Simulation summary

compound & space group & theory & shear elastic modulus [GPa] & elastic modulus [GPa] \\
\hline
La(CN2)Cl & P21/m & DFT (r2SCAN) & 39 & 100 \\
triclinic In$_3$AsS$_6$ & No. 2 & r2SCAN+rVV10 & 19 & 49 \\
Li5VSi2O8 & P21 & r2SCAN+U & 40 & 103 \\
spinel Zr$_2$CuS$_4$ & - & r2SCAN+rVV10 & 33 & 90 \\